First-principles data

formula; symmetry; functional; theoretical E_gap [eV]
Sb4S3Te3; P2/m; r²SCAN+D3(BJ); 0.00